Calculated properties

LDA predicts that Sn₃S₄Te₂ (P3̄m1) has an E_form of -0.32 eV atom⁻¹.

PBEsol predicts that Fe₅Ni (P4/mmm) (remark: not the ground state) has an E_form of 0.07 eV atom⁻¹.